Computed values

V_O in amorphous In-Ga-Zn-O (In:Ga:Zn = 1:1:4 at. ratio), realization no. 4 of the 156-atom cell, electron chemical potential at the CBM, atomic reference ½O$_2$ by HSE06 (remark: a learned potential made the glass; not checked against measurements; the highest saddle's energy is only estimated) => formation energy of the most stable site plus percolation barrier for migration, charge +2 3.95 eV
polar Pca2₁ ZrO$_2$ with cation-site fractions of 3.12% Ga and 3.12% Nb, unstressed, one Zr$_{30}$GaNbO$_{64}$ special quasi-random structure, single-domain, long axis labelled 1, positive 3 along the polarization relative to the fluorite parent phase by r²SCAN+rVV10 (remark: not checked against measurements) => elastic stiffness C$_{44}$ 83 GPa, elastic stiffness C$_{55}$ 83 GPa, elastic stiffness C$_{66}$ 118 GPa
clean Ru(0001), reaction C6H13S* + H2 → HexSH + H* at a full inhibitor layer of hexanethiol (bound by HexSH → C6H13S* + ½ H2; 5.7 per nm²), supercell area 1.57 nm², p$_{gas}$ = 10 Pa by transition-state theory on r²SCAN+rVV10 (remark: this method missed its lab check on layers' densities and losses) => Arrhenius activation energy for product desorption into the gas phase at 250 °C 1.28 eV, log10 of the prefactor of desorption of the gaseous product in s⁻¹ at 250 °C 19.4, base-10 logarithm of the product desorption rate constant in s⁻¹ at 250 °C 7.1
the 180° domain wall on (11-20) in wurtzite Al0.833Sc0.083Ga0.083N, the armchair inversion boundary, one random arrangement of 240 sites by LDA on r²SCAN+rVV10 geometries (remark: not checked against measurements) => domain wall formation energy per unit area 285 mJ/m², average activation energy per unit wall area for moving a flat domain wall by one step 281 mJ/m²
cleavage of the Sn–O bond by aqueous HF$_2$⁻ in the Sn(OH)$_3$-OSn(OH)$_3$ cluster model of SnO$_2$, no further explicit waters, etchant at 1 mol/L, a path on which the metal first binds the new group by PBE0-D3(BJ)/SMD//B3LYP-D4 (remark: this method missed its lab check; the change with temperature is unreliable; the metal has fewer neighbors than in many solids, so may react far more easily than its film; the metal may hold too few waters; with so few waters the separated reactants lie too high, so the etchant seems too reactive; ωB97M-V's barriers on metals are below measured ones; forms with a further bridge, which can be much lower, were left out) => log10(k$_{Eyring}$/s⁻¹) per bond at 80 °C with 1 mol/L etchant -1.1
tetragonal P42/nmc Hf$_{0.5}$Zr$_{0.5}$O$_2$ with Sr substituting 9.38% of the cation sites and charge-compensating vacancies on 4.69% of the O sites, fully relaxed Zr$_{15}$Hf$_{14}$Sr$_3$O$_{61}$ supercell, one special quasi-random structure by r²SCAN+rVV10 (remark: this method missed its lab check; the tetragonal cell is distorted, and is tetragonal only on average; nearer to cubic than to tetragonal) => total energy difference with respect to the polar Pca2_1 polymorph -46.3 meV per formula unit
BCl3 adsorbed on GaN(0001), with NH2 on three in four of the top Ga atoms and NH3 on the rest, coverage 0.95 per nm², intact by r²SCAN+rVV10 (remark: the slab has an unscreened polarization field) => adsorbate charge state from Bader charge analysis (net charge, electron gain negative) -0.06 e, adsorption-induced vacuum level shift 1.47 eV
moly disilicide (MoSi$_2$) (I4/mmm), C11b structure, uniaxial tension along [101], all other stress components relaxed by r²SCAN (remark: not checked against measurements; approximate; only a few wavevectors were tested) => true stress at the onset of the first instability (soft phonon mode) 35.7 GPa, critical engineering tensile strain ε$_c$ for the first lattice instability 11.8 %
HN(CH$_3$)$_2$ on Si-terminated MnP-type RhSi(011), axes b < a < c by detailed balance with unit sticking on r²SCAN+rVV10//rev-vdW-DF2 (remark: the same calculation in rev-vdW-DF2 missed its lab check on binding energies) => log10 of the thermal desorption rate constant k$_{des}$ in s⁻¹ at 200 °C -1.0, log10 of the thermal desorption rate constant k$_{des}$ in s⁻¹ at 300 °C 2.0, log10 of the thermal desorption rate constant k$_{des}$ in s⁻¹ at 400 °C 4.2
C (Fd-3m), K on C's site by r²SCAN => nearest-neighbor K-C distance (charge state -2) 1.91 angstrom, off-center displacement of K (charge state -2) 0.33 angstrom
zinc-blende gallium(III) antimonide (F-43m), As-for-Ga substitution (As$_{Ga}$) by HSE06 (remark: an unsure finite-size correction) => free-to-bound emission linewidth at 300 K (hole capture in charge state 0) 0.19 eV
a-Al$_2$O$_3$ with a surface OH coverage of 7.2 per nm², methylsilane adsorbed, surface cell area 1.11 nm² by transition-state theory on ωB97M-V//r²SCAN+rVV10 (remark: not checked against measurements; includes a surface proton's move; one patch of a glass that a learned potential made; the slab has a lower form) => activation energy for molecular desorption from the Arrhenius equation at 250 °C 0.48 eV, log10 of the rate coefficient for molecular desorption in s⁻¹ at 150 °C 9.9, log10 of the rate coefficient for molecular desorption in s⁻¹ at 250 °C 11.0, log10 of the rate coefficient for molecular desorption in s⁻¹ at 350 °C 11.8, log10 of the rate coefficient for molecular desorption in s⁻¹ at 450 °C 12.3
the gas-phase dissociative electron attachment e⁻ + GeHEt → GeH + C2H5⁻ by r²SCAN-D4//ωB97X-D3(BJ) (remark: not checked against measurements) => thermochemical threshold E$_{th}$(0 K) 2.76 eV
the reaction Rh(Cp)* → Rh(cyclo[CCHCHCHCH])* + H* on Rh(111) by optB88-vdW//rev-vdW-DF2 (remark: this method puts whole depositions too far uphill) => reaction energy at infinite separation of the adsorbed species 0.07 eV
surface reaction CH$_3$C* → CH$_2$C* + H* on the Ni-terminated δ-Ni$_2$Si(100) surface (axes b < a < c) by r²SCAN+rVV10//rev-vdW-DF2 (remark: the same calculation in rev-vdW-DF2 missed its lab check) => energy barrier for the surface reaction from the adsorbed initial state 0.46 eV
Re$_2$LaSi$_2$ (Imma), crystal structure from r²SCAN, cell edges a, b, c in order of increasing length by LAK => ρλ along the a axis at constant λ 21.1 ×10⁻¹⁶ Ω m², resistivity–mean free path product for transport along b, constant-λ approximation 29.1 ×10⁻¹⁶ Ω m², product of bulk resistivity and electron mean free path for current along c, with constant mean free path 114 ×10⁻¹⁶ Ω m², resistivity scaling figure of merit ρλ (constant-λ approximation, from orientation-averaged σ) 33.2 ×10⁻¹⁶ Ω m²
wurtzite-type ZnO with lithium substituted on 8.33% and indium on 8.33% of the cation sites, fully relaxed Zn$_{40}$Li$_4$In$_4$O$_{48}$ supercell, one special quasi-random structure by r²SCAN+rVV10 => theoretical density 5.639 g/cm3, effective polar phonon frequency perpendicular to c 389 cm^-1, effective frequency of polar phonons polarised along c 339 cm^-1
scandium–antimony neutral-atom pair in isolation, lowest electronic state identified by scalar-relativistic r²SCAN => highest occupied molecular orbital (HOMO) energy at r = 2 Å -4.26 eV, highest occupied molecular orbital (HOMO) energy at r = 2.2 Å -4.54 eV, highest occupied molecular orbital (HOMO) energy at r = 2.4 Å -4.34 eV
amorphous In-Ga-Zn-O (In:Ga:Zn = 1:3:6), Zn atom (neighbours O at 1.88, 1.92, 2.00 and 2.00 Å; nearest metal Ga at 2.81 Å; 4.59 Å from the defect) at an O vacancy (charge +1; the missing O was bonded to 2 Ga and 1 Zn; nearest metals Ga at 1.6 Å, Ga at 1.8 Å, Zn at 2.5 Å, Ga at 3.4 Å and Zn at 3.5 Å) by r²SCAN (remark: a learned potential made the glass; this form is never the stable one in HSE06) => s-orbital spin population in the atom's PAW sphere 0.001 electrons, p spin population ρ$_p$ inside the atom's PAW sphere 0.003 electrons, d-orbital spin population in the atom's PAW sphere 0.003 electrons
gas-phase dissociative electron attachment e⁻ + Zr(MeCp)2Me → Zr(MeCp)Me + MeCp⁻ by B2GP-PLYP-D3(BJ)//ωB97X-D3(BJ) (remark: not checked against measurements) => thermochemical threshold E$_{th}$(0 K) 3.23 eV
gaseous NiPr2, name: diisopropylaminyl radical by ωB97X-D3(BJ) => shortest C–H bond 1.101 angstrom, longest C–H bond distance 1.110 angstrom, shortest bond distance r(C–C) 1.527 angstrom, greatest internuclear distance between two C atoms bonded to each other 1.538 angstrom, C–N bond length 1.449 angstrom
first transition state in the aqueous oxidation of the Ge-Si bond of GeH2(SiH3)-SiH3 (a cluster model of SiGe) by H2O2 with NH3, 3 further explicit waters, etchant at 1 mol/L, its parts already together, multistep oxidation; at this point: Si-O forms by B3LYP-D4/C-PCM => Ge–Si distance to the leaving group 2.394 angstrom, imaginary frequency magnitude 75 cm^-1
rutile-type TiO$_2$, (100) film at -0.5% biaxial strain, space group Pnnm by DD-PBE0 on r²SCAN+rVV10 geometries (remark: not checked against measurements) => calculated E$_g$ 3.02 eV
the gas-phase reaction RuCpCl(CO)2 → RuCp(CO)2 + Cl by ωB97M-V//PBE0-D3(BJ) in PySCF (remark: not checked against measurements) => bond dissociation energy at 298 K (as an enthalpy) 329.6 kJ mol⁻¹
freestanding (111)-oriented HfO$_2$ thin film 5 cation layers thick, cut from the ferroelectric orthorhombic Pca2_1 phase, polar axis [001], positive face: F⁻ added, negative face: O → F, 2 each per 45 Å² by one-shot HSE06 on r²SCAN+rVV10 orbitals and geometries (remark: not checked against measurements; the k-mesh can miss a band edge) => E$_{vac}$ − E$_{CBM}$(bulk) at the positive polar face 1.05 eV, EA (bulk band edge, negative polar face) 1.00 eV
gaseous Pt(OH)2, name: dihydroxoplatinum by r²SCAN-D4//ωB97X-D3(BJ) (remark: not checked against measurements; an electronic state is unsure) => vertical photodetachment energy of the anion 2.52 eV
clean W(110), ordered monolayer of the phosphonic acid C2H7O3P (R-PO(OH)2 → RPO3H* + ½ H2, R = ethyl), 4.04 molecules per square nanometre, with 2 in the computational cell by rev-vdW-DF2 => ⟨N$_{bonds}$⟩ (molecule–surface) 3 per molecule, mean bond length between adsorbate O and surface W 2.28 angstrom
Si(100)-(2×1) passivated with one H per dimer atom (two per dimer), etch step (*Ge)(*Si)(*SiH)SiH + HCl(g) → (*Si)(*SiH)SiHCl + *GeH (HCl breaking the Si-Ge back bond; Ge in place of one of the site's Si neighbours), 1.18 nm² supercell by ωB97M-V//r²SCAN+rVV10 with a CCSD(T) cluster correction (remark: r2SCAN+rVV10 missed its lab check on barriers; a lower path may exist) => intrinsic barrier from the adsorbed state 1.61 eV, transition state energy with respect to the separated reactants 1.43 eV, reverse barrier 1.43 eV, overall activation energy, taken as the largest climb from any state to a later one 1.61 eV
Si-N cleavage reaction in silicon nitride wet etching by aqueous OH⁻ (model cluster Si(OH)$_3$-NH$_2$), with 4 extra explicit water molecules and 1 M etchant, via an associative route by PBE0-D3(BJ)/SMD//B3LYP-D4 (remark: this method missed its lab check; ωB97M-V's Si-N barriers are far below those from measured etch rates) => free energy of activation ΔG$_{act}$ (25 °C, max. rise from reactants or any prior minimum) 54.7 kJ mol⁻¹, log10(k$_{Eyring}$/s⁻¹) per bond at 25 °C with 1 mol/L etchant 3.2
clean Cu(111), reaction SiMe3(NHSiMe3) → C6H18NSi2* + H* (by C-H scission; SiMe3(NHSiMe3) = hexamethyldisilazane), surface cell area 0.88 nm² by r²SCAN+rVV10 (remark: crowded by its periodic images) => d$_{TS}$(C–H) of the bond cleaved in the reaction 1.76 angstrom, lower limit on the imaginary-mode wavenumber at the TS 912 cm^-1, zero-point energy correction to the transition-state energy relative to the separated reactants -0.21 eV
interstitial O in amorphous In-Ga-Zn oxide (In:Ga:Zn = 4:2:3), at a site where it rests at charge 0 as a peroxide ion, with O bonded to Ga at 1.96 Å, Zn at 2.07 Å, and O bonded to Zn at 2.19 Å, In at 2.29 Å, In at 2.37 Å, Fermi level at the conduction band minimum, against ½O2 by HSE06 (remark: a learned potential made the glass; not checked against measurements, and a related check on crystals missed; one site in one model) => E$_{form}$, charge state 0 0.78 eV, E$_{form}$, charge state -2 -0.09 eV
aqueous conversion of [Ru(C2H5O7P2)(OH)(H2O)3]⁻ (octahedral, doublet, ligand bound by 2 phosphoryl O, protonated at alcohol O and phosphoryl O) to [Ru(C2H4O7P2)(H2O)3]⁻ (octahedral, doublet, ligand bound by 1 alcohol O and 2 phosphoryl O, protonated at phosphoryl O), balanced by liquid water; ligand, in any protonation state: 1-hydroxyethane-1,1-diphosphonate by ωB97M-V/SMD//B3LYP-D4 with no outer waters (remark: not checked against measurements) => change in standard Gibbs free energy at 25 °C 7.4 kJ mol⁻¹